Computed values

CuPt-ordered In<sub>2</sub>PAs (space group R3m, No. 160), (11-20) surface, 10.6 Å film by r2SCAN -> ionization energy 5.23 eV
monoclinic Mg<sub>4</sub>ZnS<sub>5</sub> (space group C2/m, No. 12), (100) surface, 15.9 Å film by HSE06@PBE -> ionization energy 5.76 eV
ZrNI (space group R-3m), sheet, 2 layers by r2SCAN+rVV10 -> ionization energy 5.42 eV
orthorhombic SnGeS<sub>2</sub> (space group Pmc2<sub>1</sub>, No. 26), sheet, 1 layer by LDA (remark: doubtful) -> ionization energy 5.23 eV
CsSrBr3 (space group Pnma), (001) surface, 8.1 Å film by PBEsol -> ionization energy 6.37 eV
Ga<sub>6</sub>Te<sub>2</sub>SSe<sub>3</sub>, sheet by r2SCAN+D3(BJ) (remark: doubtful) -> ionization energy 5.79 eV
GaN, (11-20) surface, 4.8 Å film by WC -> ionization energy 5.57 eV [experimental value: GaN (P63mc): ionisation energy = 7.5 eV (p-type; sum of electron affinity and band gap)]
rhombohedral Cd<sub>4</sub>S<sub>3</sub>Te (space group R-3m, No. 166), (11-20) surface, 7.8 Å film by r2SCAN -> ionization energy 5.25 eV
orthorhombic Ga<sub>2</sub>AlAs<sub>3</sub> (space group Imm2, No. 44), (010) surface, 6.1 Å film by PBE -> ionization energy 5.22 eV
CdO, (001) film, about 12 Å thick, with Mg for the outermost Cd by PBE -> ionization energy 4.93 eV
trigonal Ga<sub>2</sub>AlAs<sub>2</sub>Sb (space group P3m1, No. 156), (11-20) surface, 6.3 Å film by HSE06 -> ionization energy 5.41 eV
Si, (110) surface, 3.8 Å film, hydrogen-capped by rSCAN -> ionization energy 5.31 eV
orthorhombic GaBO<sub>2</sub>S (space group Ima2, No. 46), (010) surface, 18.0 Å film by PBE -> ionization energy 6.17 eV
cubic BAs (space group F-43m, No. 216), (110) surface, 11.8 Å film by r2SCAN -> ionization energy 5.31 eV
Hf<sub>2</sub>ZrSeS<sub>5</sub>, sheet by HSE03 -> ionization energy 6.63 eV
rhombohedral Li<sub>5</sub>NCl<sub>2</sub> (space group R-3m, No. 166), (11-20) surface, 3.6 Å film by PBEsol -> ionization energy 3.03 eV